1. hydroxylated monoclinic ZrO2(-111) surface (4.5 bridging OH/nm²), surface O atom (bonded to 2 Zr, and to C of the adsorbate; 0.6 Å below the adsorbate-free surface's top heavy atom) beside intact adsorbed CF3COOH, coverage 0.75 × 10¹⁴ cm⁻²: r2SCAN on r2SCAN+rVV10 geometries (remark: at best metastable, as a reacted form is lower; a bond of the surface opens) Bader effective charge of oxygen in the ground state -1.29 e, Bader atomic charge q(O) in the core-hole final state, hole charge counted -0.77 e